compound; system; method; remark; electric quadrupole coupling constant C_Q of the O-17 nucleus [MHz]
amorphous InGaZnO₄ with a low mass density of 5.24 g cm⁻³; O atom (bonded to 3 In and 1 Ga at 1.97 to 2.20 Å), defect-free, quenched sample 1; HSE06 on r2SCAN geometries; "such values missed their lab check; a learned potential made the glass"; -3.20